Simulation summary

TASK gives a C vacancy near the interface of SiO2 on 4H-SiC(11-20) (2.3 Å into the 4H-SiC from interface 1, at a site bonded to 4 Si) (remark: one site in one model; the carrier is trapped on other atoms nearby; involves a charge that breaks a bond of the interface's own; the same calculation in HSE06 missed its lab check) a transition level above valence band of 4H-SiC (+1/0) of 0.94 eV and a transition level above valence band of 4H-SiC (0/-1) of 2.12 eV.